Calculated properties

At the r2SCAN level, W on Ge's site in zinc-blende GeSi [F-43m] shows a nearest-neighbour W–Si distance, charge state 0 of 2.44 Å, a magnitude of the W displacement from its lattice site for defect charge 0 of 0.09 Å, a nearest-neighbour W–Si distance, charge state -1 of 2.39 Å and a magnitude of the W displacement from its lattice site for defect charge -1 of 0.05 Å.